Computed values

| crystal | symmetry | system | functional | substitution energy [eV] |
|---|---|---|---|---|
| ScCoAl5 | P4/mmm | Au substituting for Co (Au_Co), 1 in 4 | DFT-r2SCAN | 0.6 |
| Al6P5Sb | P3m1 | Se substituting for P (Se_P) (site 5 of 5), 1 in 15 | DFT-PBEsol | 0.5 |
| MgZr3N | Pm-3m | Hf substituting for Zr (Hf_Zr), 1 in 24 | DFT-r2SCAN | 0.2 |
| Mg2SnZnO4 | Pm | Bi substituting for Sn (Bi_Sn), 1 in 4 | DFT-PBEsol | 1.4 |